Task: estimate the hybrid DFT (HSE06) result for Ti incorporated on the Bi sublattice (Ti<sub>Bi</sub>) in LaBiAl<sub>2</sub>O<sub>6</sub> (lanthanum bismuth aluminum oxide) (R3) (substitution level 1/4) (remark: doubtful).
Answer: computed widest gap near the Fermi level 2.938 eV